HSE06 run on zinc-blende GaAs, tin substituting for gallium paired with an arsenic vacancy, charge +1, spin 1/2, about Cs symmetry (remark: this charge is never the stable one) finished: total spin-up minus spin-down population of the As atoms = 0.35 electrons, total spin-up minus spin-down population of the Ga atoms = 0.56 electrons, total spin-up minus spin-down population of the Sn atoms = 0.09 electrons